Simulation summary

formula; symmetry; case; functional; remark; result; lab value
NiPt2Co; Pmmm; -; EAM (force field); -; bulk modulus 224 GPa; -
Ge11Si3; P1; Sb substituting for Ge (site 6 of 11), 1 in 22; WC; doubtful: it includes the strain energy of another functional's geometry; substitution energy 0.8 eV; -
KO3Br; R3m; neutral K vacancy, 45-atom cell; DFT-PBE; -; "mean outward shift of the defect site's first shell of neighbours 0.197 Å; largest shift of a host atom 0.346 Å"; -
ordered WS0.5Se1.5; P3m1; P(S), 1 in 4; optB86b-vdW; -; "calculated widest gap near the Fermi level 0.536 eV; calculated gap between filled and empty levels 0.000 eV"; -
SiO2; P1; Sb substituting for Si (site 3 of 4), 1 in 8; DFT-PBE; doubtful; substitution energy 6.0 eV; -
GeSi2C2Sn; P3m1; neutral Ge vacancy, 24-atom cell, from the pure elements; DFT-PBEsol; -; defect formation energy 0.7 eV; -
γ-Ta5Si3; -; N(i)×, 32-atom cell, Ta-rich; DFT-PBE; -; defect formation energy -3.3 eV; -
Ga6PAs5; P3m1; Si(Ga) (site 4 of 6), 1 in 18; DFT-PBE; -; calculated gap between filled and empty levels 0.000 eV; -
NaTl-type ZnLi; Fd-3m; (111)-oriented surface, 10.5 Å film; PET-OMAD-S (machine-learned potential); -; surface energy 0.7 J/m2; -
HfSi; -; (10-10) slab, about 13 Å thick; DFT-PBE; -; "lattice constant a 3.737 Å; lattice constant b 6.649 Å; mean distance to the nearest neighbour 2.684 Å; height between the outermost atoms 11.62 Å"; -
TiNbN2; P3m1; (11-20)-oriented surface, 4.8 Å film; PET-MAD-S 1.6 (machine-learned potential); -; surface energy 1.6 J/m2; -
V12SnGeSi2; Fm-3; -; DFT-r2SCAN; doubtful; density of states within about 0.4 eV of the Fermi level 1.049 states/eV per atom; -
rock-salt SrSe; Fm-3m; (110)-oriented surface, 8.8 Å film; DFT-r2SCAN; -; surface energy 0.8 J/m2; -
Cd4HgS5; R3m; (11-20) surface, 8.3 Å film; DFT-r2SCAN; -; ionization energy 6.1 eV; -
Mg5Se2Te3; C2/m; (100) surface, 13.7 Å film; PBE0@PBE; -; calculated band gap 2.6 eV; -
β-Si3N4; P63/m; C(N) (site 2 of 2), 1 in 16; SevenNet-l3i5+D3(BJ) (machine-learned potential); -; substitution energy 3.9 eV; -
AlAs; -; (110)-oriented surface, 4.0 Å film; DFT-HSE06; -; calculated band gap 2.7 eV; bulk AlAs (F-43m): band gap 2.16 eV (approximate)
Ga2NAs; R3m; (11-20)-oriented surface, 5.4 Å film; PET-MAD-S 1.6 (machine-learned potential); -; surface energy 0.5 J/m2; -
BeGa2Ti3; P-3m1; -; MACE-MPA-0 (machine-learned potential); -; volume 15 Å³/atom; -
rock-salt ZrC; -; Y(Zr), 1 in 16; DFT-PBE; doubtful: it includes the strain energy of another functional's geometry; substitution energy 1.7 eV; -
α-KHF2; I4/mcm; (100)-oriented surface, 13.7 Å film; DFT-r2SCAN; -; "distance between the film's outermost nuclei 12.71 Å; shortest distance between two atoms 1.066 Å"; -
AlCu3Pd3Fe; P-4m2; -; DFT-PBEsol; -; "density of states within about 0.4 eV of the Fermi level 0.609 states/eV per atom; spin polarisation near the Fermi level -57.61 %; largest spin moment on one atom 3.077 μB"; -
TlAuSe2; I-4m2; -; DFT-r2SCAN; -; energy of formation 0.0 eV/atom; -
V2N; I41/amd; (110) surface, 7.0 Å film; WC; doubtful: it includes the strain energy of another functional's geometry; surface energy 3.1 J/m2; -